Simulation summary

compound; case; theory; remark; transition level above valence band of Si0.75Ge0.25 (-1/-2) [eV]
B on Si's site with added H near the interface of pseudomorphic Si0.75Ge0.25 on Si(001); d_int = 7.6 Å (in Si₀.₇₅Ge₀.₂₅, from interface #1); r2SCAN meta-GGA; "one site in one model; a metastable level in HSE06; the passivant doesn't stay bonded at the defect; the same calculation in HSE06 missed its lab check"; 0.21
a Si vacancy near the interface of SiO2 on Si0.75Ge0.25(001) strained to Si; 2.2 Å into the Si0.75Ge0.25 from interface 1, at a site bonded to 1 Ge + 3 Si; TASK; "one site in one model; one charge is only metastable; includes a wider rearrangement of the stack; the carrier is trapped on other atoms nearby; its rebonding leaves an atom further out short of a bond; not converged with the cell's size; the same calculation in HSE06 missed its lab check"; 1.20